First-principles data

Q: What does DFT-PBE give for tetragonal strontium disilicide (+1.5% biaxial strain in the (110) plane)?
A: The ε⊥ (normal to the (110) plane) is -0.701 %.

Task: estimate the DFT-r2SCAN result for B2NAs in P-4m2 (+1% biaxial strain in the (110) plane).
Answer: ε⊥ (normal to the (110) plane) -0.478 %

Q: What does DFT-PBEsol give for PrAu2Al2 in P4/nmm (-0.75% biaxial strain in the (110) plane)?
A: The ε⊥ (normal to the (110) plane) is 0.742 %.

Q: What does DFT-PBE give for Ca2MgPbGe2 in P-4m2 (+1.2% biaxial strain in the (110) plane)?
A: The ε⊥ (normal to the (110) plane) is -0.617 %.